Simulation summary

Within DFT-LDA, ordered Ga0.5Al0.5Bi (#122) is found to have a crystal density of 6.90 g cm⁻³, an energy above the convex hull of competing phases of 67 meV per atom and a total density of states (TDOS) at E_F of 0.02 per eV per atom.